Simulation summary

Q: What does HSE06 give for La-site Y in hexagonal La2O3 (charge -1, spin 1/2, about Cs symmetry, nucleus: La with 7 O at 2.37 to 2.90 Å, 3.73 Å from the atom with the most spin, mean of 2 alike) (remark: hardly checked against measurements for such a metal; the defect's images may have set the spin's place; the orbital term is left out, and may be large; the isotropic part lacks core polarization)?
A: The smallest-magnitude principal value of the HFC tensor A(¹³⁹La) is -3.28 MHz, the middle eigenvalue of the ¹³⁹La hyperfine interaction tensor (ordered by absolute value) is -13.7 MHz and the principal ¹³⁹La hyperfine coupling of largest magnitude is -15.7 MHz.